Q: What does HSE06 give for oxygen vacancy near the a-Al₂O₃/a-InGaZn₄O₇ interface (layer: amorphous Al₂O₃, distance from interface 2: 3.9 Å, bonded atoms: 4 Al) (remark: one site in one model; one charge is only metastable; a nearby site is lower; a lower state of another sort isn't counted; a lower structure may be missing; this method missed its lab check)?
A: The thermodynamic charge-state transition energy (+2/+1) measured from the valence band top of amorphous InGaZn₄O₇ is 4.19 eV, the Ec − E(+2/+1), amorphous InGaZn₄O₇ is -1.72 eV, the thermodynamic charge-state transition energy (+2/+1) measured from the valence band top of amorphous Al₂O₃ is 4.07 eV, the Ec − E(+2/+1), amorphous Al₂O₃ is 1.36 eV, the thermodynamic charge-state transition energy (+2/0) measured from the valence band top of amorphous InGaZn₄O₇ is 3.86 eV and the Ec − E(+2/0), amorphous InGaZn₄O₇ is -1.39 eV.

Task: estimate the HSE06 result for an O vacancy near the interface of amorphous HfO2 on amorphous InGaZn4O7 (5.4 Å into the amorphous HfO2 from interface 1) (remark: one site in one model; one charge is only metastable; the defect moves or rebonds away from this site; a lower structure may be missing; this method missed its lab check).
Answer: thermodynamic charge-state transition energy (+2/+1) measured from the valence band top of amorphous InGaZn₄O₇ 5.64 eV and thermodynamic charge-state transition energy (+2/0) measured from the valence band top of amorphous InGaZn₄O₇ 4.58 eV